Calculated properties

With r2SCAN+rVV10 on rescaled r2SCAN geometries, we obtain for fluorine diffusing interstitially in Ti2N (titanium nitride) in P4_2/mnm, No. 136 (remark: not checked against measurements) a migration barrier for diffusion along [001] (without zero-point energy) of 0.15 eV and a migration barrier for diffusion along [001] (with zero-point energy from r2SCAN) of 0.15 eV.